DFT results

Experiment gives P (plastic crystal phase) a shear modulus of 1.8 GPa. Experiment gives P (white, I-43m) a Young's modulus of 4.61 GPa and a Poisson's ratio of 0.335. At the LDA level, P [Pm-3m] (remark: doubtful) shows a shear modulus (Hill average) of 69.90 GPa, a Young's modulus (Hill average) of 176.6 GPa and a Poisson's ratio (Hill average) of 0.263.
At the MACE-MPA-0+D3(BJ) (machine-learned potential) level, CaBiSe2Br [C2/m, No. 12] (+0.75% biaxial strain parallel to (001)) shows an energy relative to the unstrained cell of 0.686 meV/atom and a mean in-plane stress, positive in tension of 0.492 GPa.
At the PBEsol level, LiHTe [Pmc21] shows a formation energy of -0.39 eV per atom.
At the HSE06 level, ScPdGa [P63/mmc] (remark: doubtful: it includes the strain energy of another functional's geometry) shows an energy relative to the Pnma structure of 4.43 meV/atom.